{"formula": "alpha-gallium nitride", "case": "F_N-F_N complex, charge +1, spin 1/2, about C1 symmetry, nucleus: Ga with 3 N at 1.97 to 1.99 Å and 1 Ga at 2.51 Å, 3.13 Å from the atom with the most spin", "xc": "PBEsol on HSE06 geometries", "remark": "this charge is never the stable one; the isotropic part lacks core polarization", "isotropic ⁶⁹Ga hyperfine coupling a [MHz]": 144, "axial ⁶⁹Ga hyperfine coupling b (A∥ = a + 2b) [MHz]": 17.7}